Calculated properties

At the GGA-PBEsol level, a B-for-Si substitution (BSi) (site 2 of 2) in YSi2NbO8 [#82] (1/4 substitution) shows a M_tot per cell of 1 μ_B and a highest spin moment of any atom of 0.219 μ_B.
At the WC level, a (11-20)-oriented surface of Al2PAs [#160] (9.9 Å thick film) shows a calculated bandgap of 0.77 eV.
At the PBE+D3(BJ) level, a sheet of TaNbS2Se2 [C2/m] (1 layer) shows an energy of cleavage of 0.53 J/m².
At the GGA-PBEsol level, a (100)-oriented surface of BiTaTe4 [#31] (5.8 Å thick film) shows a γ_surf of 0.40 J/m².
At the r²SCAN level, Ca2ZnN2 [I4/mmm] shows a CBM effective mass of 1.20 m_e.
According to HSEsol, a neutral vacant O site (VO) (site 1 of 5) in K2TaNbO6 [#6] (supercell size: 30 atoms) (remark: doubtful: the moment doesn't fit the electron count, so bands are partly filled on this k-mesh) has a calculated width of the largest electronic gap close to EF of 2.530 eV, a calculated energy gap between occupied and unoccupied states of 0.000 eV, a M_tot per cell of 1.25 μ_B and a highest spin moment of any atom of 0.071 μ_B. Experiment gives undoped KTa0.5Nb0.5O3 (alloy) a band gap of 3.6 eV.
At the GGA-PBEsol level, RuIrGaAl [#99] shows a cell length a of 2.991 Å, a unit cell dimension c of 5.999 Å, a density ρ of 12.06 g/cc, an average nearest-neighbor distance of 2.575 Å and a minimum interatomic distance of 2.559 Å.
According to GGA-PBEsol, a (11-20)-oriented surface of Mg2ZnO3 [#164] (7.5 Å thick film) has an average nearest-neighbor distance of 2.036 Å, a slab thickness d between the centres of the outermost atoms of 5.911 Å and a minimum interatomic distance of 1.985 Å.
At the GGA-PBE level, a Mo-for-Re substitution (MoRe) in ReFe3 [#194] (1/6 substitution) shows an average DOS within approximately ±0.4 eV of the Fermi level of 1.095 states/eV per atom, a spin polarization near the Fermi level of -2.58 % and a highest spin moment of any atom of 0.053 μ_B.
According to GGA-PBE, Zn2SnSiO6 [#8] has a volume of 12.4 Å³ per atom.
According to AM05, the (100) surface of orthorhombic MgGeN2 [Pna21] (8.2 Å film) has an ionization energy of 4.62 eV.
According to PW91, a neutral Al vacancy (site 6 of 6) in Al6PAs5 [P3m1] (48-atom cell) has a highest spin moment of any atom of 0.519 μ_B.
At the GGA-PBE level, a (010)-oriented surface of Ta2NbCN2 [#38] (18.5 Å thick film) shows a γ_surf of 3.11 J/m².
According to WC, Ge3Si3N8 [#146] has a calculated width of the largest electronic gap close to EF of 2.916 eV and a calculated energy gap between occupied and unoccupied states of 2.916 eV.
At the r²SCAN level, a (110)-oriented surface of MnFe2Ni3 [#47] (6.1 Å thick film) shows an average DOS within approximately ±0.2 eV of the Fermi level of 0.782 states/eV per atom, a spin polarization near the Fermi level of -64.60 % and a highest spin moment of any atom of 3.809 μ_B.
According to GGA-PBE, an Au-for-Cu substitution (AuCu) in Cu2Al3 [#166] (doped with 12.5% gold) has an average DOS within approximately ±0.4 eV of the Fermi level of 0.323 states/eV per atom.
At the LDA level, an isolated sheet of MoSeTe [#164] (3 ML) (remark: doubtful) shows an electron affinity (EA) of 3.96 eV.
According to r²SCAN, a neutral vacant S site (VS) in a sheet of tantalum disulfide (supercell size: 36 atoms) has an average DOS within approximately ±0.4 eV of the Fermi level of 0.288 states/eV per atom.
At the LDA level, In4N3P [Pmm2] shows a calculated energy gap between occupied and unoccupied states of 0.000 eV.
At the r²SCAN level, a neutral Zr-on-Co antisite in ZrCoBi [F-43m] (24-atom cell) (remark: doubtful) shows a M_tot per cell of 5 μ_B.
According to GGA-PBE, a (11-20)-oriented surface of SnSiGe2 [#160] (4.1 Å slab, dangling bonds saturated with H) (remark: doubtful: it includes the strain energy of another functional's geometry) has a surface formation energy with respect to the bulk and H2 molecules of 0.150 J/m².
According to GGA-PBE, CdZnSnGeO6 [#146] has a density ρ of 6.088 g/cc, an average nearest-neighbor distance of 1.953 Å, a cell length a of 5.317 Å, a unit cell dimension c of 15.54 Å, an average distance from Sn to its 6 nearest neighbors of 2.097 Å and an average distance from Ge to its 6 nearest neighbors of 1.953 Å.
According to GGA-PBEsol, a (0001) slab of silver (~7 Å thick, outermost Ag replaced by Au) has an average nearest-neighbor distance of 2.852 Å, an out-of-plane distance between the outermost atoms of 4.722 Å and a nearest-neighbor distance between a substituted site and the rest of the film of 2.878 Å.
According to PBE+D3(BJ), an isolated sheet of WSSe [#160] (1 monolayer) has an energy of cleavage of 0.59 J/m².